DFT results

crystal & system & functional & remark & result \\
\hline
free-standing (010) slab of polar orthorhombic (Pca21) Hf$_{0.5}$Zr$_{0.5}$O$_2$ with 6 cation layers & polar axis c, Hf and Zr in alternate planes, with 2 HCl taken up on each face per 27 Å² cell & r2SCAN on r2SCAN+rVV10 geometries & not checked against measurements; the bare film is only metastable & reaction energy per HCl taken up by the bare film (negative if exothermic) -1.835 eV \\
a free-standing (011) film of 8 cation layers cut from polar orthorhombic (Pca21) HfO2 & polar axis c, with 1 × (O added as a peroxide) on each face per 37 Å² cell & r2SCAN+rVV10 & not checked against measurements; includes the effect of the field from its faces' net charge; the bare film is only metastable; it may have no barrier to the lower form; only metastable & peroxide formation energy per added O, referenced to the clean slab and O$_2$ (negative = exothermic) -0.007 eV \\
free-standing (011) slab of polar orthorhombic (Pca21) ZrO$_2$ with 8 cation layers & polar axis c, at -3% biaxial strain, with 1 × (OH⁻ added on the positive face and H⁺ added on the negative face) per 36 Å² cell & PBEsol on r2SCAN+rVV10 geometries & not checked against measurements; the bare film is only metastable; it may have no barrier to the lower form; only metastable & H$_2$O adsorption energy per pair of charges placed on the faces, relative to the clean slab (negative if exothermic) -4.089 eV \\